DFT results

| Crystal | Symmetry | Method | Energy of mixing from GaAlP2 and GaAlAs2 in the P-4m2 structure [meV/atom] |
|---|---|---|---|
| Ga2Al2As3P | Fmm2 | PET-MAD-S 1.6 (machine-learned potential) | 3.815 |
| Ga2Al2AsP3 | Fmm2 | DFT (PBE) | 4.280 |